Compound & Symmetry & Method & Remark & Energy of mixing from MgZnSe2 and MgZnTe2 in the R3m structure [meV/atom] \\
\hline
Mg2 Se3 Te1 Zn2 & R3m & DFT-PBEsol & doubtful: the cell and its end members may not have kept one structure & 42.27 \\